Q: What does r2SCAN give for Zn$_{8}$Y$_{3}$ (Immm, No. 71)?
A: The elastic constant C$_{44}$ is 40.9 GPa, the elastic constant C$_{55}$ is 55.8 GPa and the elastic constant C$_{66}$ is 48.9 GPa.

Q: What does r2SCAN+rVV10 give for C$_{16}$H$_{12}$N$_{2}$NiO$_{5}$ (P-1, No. 2)?
A: The elastic constant C$_{44}$ is 12.5 GPa, the elastic constant C$_{55}$ is 7.8 GPa, the elastic constant C$_{66}$ is 7.0 GPa, the elastic constant C$_{14}$ is 1.1 GPa, the elastic constant C$_{15}$ is -1.3 GPa and the elastic constant C$_{16}$ is -3.3 GPa.